Task: estimate the MACE-MPA-0 (machine-learned potential) result for the (11-20) facet of Pt3TiSi6 (P3m1) (7.6 Å film).
Answer: surface energy σ 1.2 J m⁻²

Task: estimate the GGA-PBEsol result for the (010) facet of GaCuAu4 (Cmmm) (21.7 Å film).
Answer: surface energy σ 0.9 J m⁻²

Q: What does GGA-PBEsol give for the (010) surface of In2AlSb3 (Cm) (11.5 Å film)?
A: The surface energy σ is 0.4 J m⁻².

Task: estimate the MS-PBEl result for the (11-20) facet of IrKS2 (P-3m1) (11.0 Å film) (remark: doubtful: it includes the strain energy of another functional's geometry).
Answer: surface energy σ 0.8 J m⁻²